Crystal & Case & Method & Remark & Net Mo growth per cycle (400 °C) [atoms/nm²] \\
\hline
ABC-type thermal ALD of Mo on Mo(321) (A = MoCp(CO)2(NO), B = O$_{2}$, C = H$_{2}$) & doses: 10 Pa for 2 s then 100 Pa for 10 s then 100 Pa for 10 s, with 5 s purges & a mean-field microkinetic model on RPBE//rev-vdW-DF2 (worse than guessing on published processes) & this model missed its lab check; every site acts as a step edge in the model; the model has no sink for the precursor's carbon, so any that stays limits growth; saturation is unsure, as dense layers rebuild the surface; no growth of Mo; that may be false, as this functional puts deposition too far uphill; a gap in growth may be false, as a full layer can jam in the model & 0.045 \\